At the r²SCAN+rVV10 level, the reaction [C2H5O]* + Mo(cht)(CO)3 → [C2H5O]Mo(cht)(CO)2* + CO (Mo(cht)(CO)3 = tricarbonyl(cycloheptatriene)molybdenum) at a full inhibitor layer of ethanol (bound by EtOH → C2H5O* + ½ H2; 6.7 per nm²) on clean TiN(100) (1.78 nm² cell) (remark: not checked against measurements; from a constrained structure, not a true saddle; its electronic state is in doubt) shows an E_a from the adsorbed state of 4.66 eV. According to rev-vdW-DF2//r²SCAN+rVV10, the reaction Mo(cht)(CO)2* + H2 → MoH(CO)2(cht·H)* on amorphous HfO2 with an OH density of 6.7 nm⁻², functionalized through Mo(cht)(CO)3 → Mo(cht)(CO)2* + CO, cht = cycloheptatriene (1.19 nm² cell) (remark: not checked against measurements; a barrierless path may exist; a lower path may exist; one patch of a glass that a learned potential made; the precursor's own reaction is doubtful; the reference surface relaxed to a lower form; the saddle may be that of another motion; the surface rearranged as it relaxed) has an E_a from the adsorbed state of 1.66 eV and a ΔE‡ relative to the separated reactants of 1.57 eV. According to optB88-vdW//r²SCAN+rVV10, the reaction Co(CO)2* + H2 → CoH(CO)2* + H* (with that H on an atom that held the fragment) on a-SiO2 (4.1 OH/nm²) bearing O-Co(CO)2* formed by O-H* + CpCo(CO)2 → O-Co(CO)2* + CpH (1.45 nm² cell) (remark: not checked against measurements; a higher saddle may lie on the way; a lower path may exist; one patch of a glass that a learned potential made; other bonds change too; the precursor's own reaction is doubtful; the slab has a lower form) has an E_a from the adsorbed state of 0.79 eV and a ΔE‡ relative to the separated reactants of 0.73 eV. At the r²SCAN+rVV10 level, the reaction Ru(acac)3 → C15H20O6Ru* + H* (by C-H scission; Ru(acac)3 = tris(acetylacetonato)ruthenium) on clean Cu(111) (1.48 nm² cell) (remark: this method missed its lab check on barriers; a lower, reacted state exists) shows an E_a from the adsorbed state of 0.74 eV. According to r²SCAN+rVV10, the reaction N-H* + Ir(MeCp)(chd) → N-Ir(chd)* + MeCpH (Ir(MeCp)(chd) = (1,3-cyclohexadiene)(methylcyclopentadienyl)iridium) on a-Si3N4 with an areal density of 4.3 per nm² for NH2 and 4.3 per nm² for NH (1.16 nm² cell) (remark: this method missed its lab check on barriers; a higher saddle may lie on the way; its edge-sharing tetrahedra may be unusually reactive; one patch of a glass that a learned potential made; the slab has a lower form) has an E_a from the adsorbed state of 1.86 eV and a ΔE‡ relative to the separated reactants of 0.92 eV. According to r²SCAN+rVV10, the reaction Cu(hfac)2 → C10HCuF12O4* + H* (by C-H scission; Cu(hfac)2 = bis(hexafluoroacetylacetonato)copper) on clean Ru(0001) (1.57 nm² cell) (remark: this method missed its lab check on barriers; crowded by its periodic images; the adsorbed molecule has a nearly broken bond) has an E_a from the adsorbed state of 1.56 eV. At the optB88-vdW//r²SCAN+rVV10 level, the reaction MoF6 → MoF6* (between the inhibitors) at a full inhibitor layer of butanal (bound by butanal → C4H7O* + ½ H2; 5.9 per nm²), less one molecule per cell, on bare Mo(110) (1.54 nm² cell) (remark: not checked against measurements; the adsorbed precursor is ionized, so this holds only at about one per cell; the top may be a constrained point on the way into the layer) shows an E_a from the adsorbed state of 0.64 eV. At the r²SCAN+rVV10 level, the reaction MoO2(acac)2 → C10H13MoO6* + H* (by C-H scission, with the H going to the surface's N; MoO2(acac)2 = bis(acetylacetonato)dioxomolybdenum) on distorted bare cubic TaN(100) surface (1.54 nm² cell) (remark: this method missed its lab check on barriers; a structure isn't fully relaxed; crowded by its periodic images; other bonds change too; the adsorbed molecule has a nearly broken bond; the ideal slab's distortion is peculiar to this cell) shows an E_a from the adsorbed state of 0.87 eV.